r2SCAN predicts that Ga_{Ge}-Si_{Ge} in tetragonal germanium oxide (charge -1, atom: Ga with 6 O at 1.95 Å, part of the defect) has a Bader charge of Ga (ground state) of 2.04 e.

r2SCAN predicts that an extra Ga atom in densified amorphous SiO2 (charge +1, mean over cells) (remark: the glass is a bond-switching model) has a Bader charge of Ga (at the start of migration) of 0.87 e, a net spin moment (at the start of migration) of 0.0 μB, a distance from Ga to its nearest atom (at the start of migration) of 2.45 Å and a strain energy of the glass (at the start of migration) of 0.35 eV.

r2SCAN predicts that Ga on As's site next to interstitial Li in zinc-blende GaAs [F-43m] (charge -1) has a Bader charge of Ga (one atom 1.2 Å from the defect's centre) of -0.19 e, a Bader charge of Ga (mean over 3 atoms 2.3 Å from the defect's centre) of 0.38 e, a Bader charge of As (mean over 3 atoms 3.2 Å from the defect's centre) of -0.80 e, a Bader charge of Ga (one atom 3.6 Å from the defect's centre) of 0.47 e, a Bader charge of Ga (mean over 3 atoms 3.8 Å from the defect's centre) of 0.63 e and a Bader charge of As (one atom 4.2 Å from the defect's centre) of -0.67 e.

r²SCAN+rVV10 predicts that one gallium atom on an unsupported 1H-WSe2 monolayer with two neighbouring selenium vacancies on the upper side (initial adsorption site, atom arriving from below) has a Bader charge of Ga of 0.60 e, a Hirshfeld moment of Ga of 0.00 μB, a net spin moment of 1 μB and a shortest Ga-Se distance of 2.72 Å.

r2SCAN gives vacancy-mediated migration of gallium in niobium mononitride [P-6m2] (replacing niobium, with a niobium-site vacancy as its partner) a Bader charge of Ga (in the lowest state) of 1.35 e, a magnetic moment of Ga (in the lowest state) of 0.03 μB, a relaxation volume (in the lowest state) of -2.5 Å³ and a shortest Ga-N distance (in the lowest state) of 1.90 Å.

r2SCAN gives V_{Ga}-V_{P} in zinc blende gallium(III) phosphide [F-43m] (charge -2, atom: Ga with 4 P at 2.31 to 2.39 Å, 3.8 Å from the defect) a Bader charge of Ga (ground state) of 0.77 e and a change in the Bader charge of Ga (from the perfect crystal) of -0.03 e.

r2SCAN predicts that Al on Ga's site next to Li on Ga's site in β-Ga2O3 [C2/m] (charge -2, on the Ga site with 6 O at 1.94 to 2.07 Å) has a Bader charge of Ga (one atom 4.1 Å from the defect's centre) of 1.99 e and a Bader charge of Ga (mean over 2 atoms 4.5 Å from the defect's centre) of 1.99 e.